Relaxed structures from a DFT study of the gas-phase protolysis Rh(C2H4)2(acac) + PH3 → Rh(C2H4)2(PH2) + Hacac; Hacac: acetylacetone (enol), acac: acetylacetonate

They can include metastable forms and fragments. Learned potentials proposed many of the starting structures.

The reactants' complex (9 C, 18 H, 2 O, 1 P and 1 Rh atoms, singlet), relaxed in ωB97X-D3(BJ):
31
pbc="F F F"
Rh 0.599 0.736 -0.452
C 0.412 0.876 -2.568
H 1.149 1.54 -3.034
H -0.631 1.134 -2.776
C 0.756 -0.449 -2.232
H -0.018 -1.22 -2.179
H 1.766 -0.825 -2.429
C 0.204 2.11 1.145
H 1.081 2.35 1.757
H -0.654 1.725 1.705
C 0.007 2.749 -0.097
H -1.004 2.859 -0.5
H 0.726 3.493 -0.457
C 0.608 -2.818 2.218
H 1.363 -3.417 1.685
H 1.103 -2.37 3.093
H -0.205 -3.474 2.556
C 0.13 -1.706 1.303
O 1.03 -0.936 0.88
C -1.257 -1.632 1.014
H -1.886 -2.393 1.477
C -1.919 -0.694 0.206
C -3.421 -0.812 0.048
H -3.66 -0.92 -1.021
H -3.891 0.121 0.395
H -3.842 -1.66 0.604
O -1.412 0.281 -0.436
P 2.726 1.235 -0.48
H 3.427 1.213 -1.706
H 3.148 2.499 -0.011
H 3.567 0.405 0.288
